Calculated properties

Task: estimate the HSE result for C on Si's site near the interface of nitrided SiO2 on the polar faces of 4H-SiC (3.9 Å into the 4H-SiC from interface 2, the C face, (000-1), of 4H-SiC against nitrided SiO2, at a site bonded to 4 C) (remark: one site in one model; one charge is only metastable; this method missed its lab check).
Answer: position of the +1/0 charge transition level relative to the valence-band maximum of 4H-SiC -0.28 eV, +1/0 transition level below the CBM of 4H-SiC 3.41 eV, ε(+1/0) − E_VBM, a-SiO2 2.04 eV, trap depth below the conduction band of amorphous SiO2, +1/0 transition 5.43 eV, position of the 0/-1 charge transition level relative to the valence-band maximum of 4H-SiC 3.71 eV and 0/-1 transition level below the CBM of 4H-SiC -0.58 eV